When a (001) film of HfO2 (about 8 Å thick, with Se for the outermost O) is calculated with HSE, the electron affinity is 4.53 eV.
We ran HSE on a sheet of ordered GaTe₀.₅S₀.₅ (remark: doubtful) and found that its electron affinity is 3.68 eV.